First-principles data

trigonal TaNbC (space group P3m1) by DFT-PBE → lowest ω_opt(Γ) (< 0 if imaginary) 143.2 cm^-1
In3Ga2P2As3 (space group R3m) by SevenNet-l3i5 (machine-learned potential) → bulk modulus B 56 GPa
BAlSb2 (space group R3m), neutral Sb vacancy (next to 1 Al and 3 B), 28-atom cell, from the pure elements by DFT-PBE → ΔE_f 3.30 eV
tetragonal PbSnTe2 (space group P4/mmm), (110) facet, 13.0 Å thick by PW91 → calculated bandgap 0.76 eV